{"compound": "thermal CpCo(CO)2/O2 ALD of Co on Co(0001)", "system": "doses: 10 Pa for 2 s then 100 Pa for 10 s, with 5 s purges", "method": "a mean-field microkinetic model on RPBE//rev-vdW-DF2 (worse than guessing on published processes)", "remark": "this model missed its lab check; the growth of metal is probably false, as such processes give oxides; the model has no sink for the precursor's carbon, so any that stays limits growth; no growth of Co, with solid Co3O4 favoured; that may be false, as this functional puts deposition too far uphill", "net areal density of Co atoms added per cycle at 100 °C [atoms/nm²]": 0.00, "net areal density of Co atoms added per cycle at 200 °C [atoms/nm²]": 0.00, "net areal density of Co atoms added per cycle at 300 °C [atoms/nm²]": 0.00}
{"compound": "thermal ALD, film: CoSi2, starting surface: CoSi2(110), mixed Co/Si termination, pulse sequence: CoCl2, Si2Cl6, H2", "system": "doses: 10 Pa for 2 s then 100 Pa for 10 s then 100 Pa for 10 s, with 5 s purges", "method": "a mean-field microkinetic model on rev-vdW-DF2 (worse than guessing on published processes)", "remark": "this model missed its lab check; growth may be false or begin too cold, as the functionals may put it too far downhill; growth from the precursor alone may be false; some by-products' volatility is assumed; unlimited, CVD-like growth from an endless supply of gas, off the film's composition; the amount may depend on the film's assumed reach", "net areal density of Co atoms added per cycle at 400 °C [atoms/nm²]": 34, "net areal density of Si atoms added per cycle at 400 °C [atoms/nm²]": 34}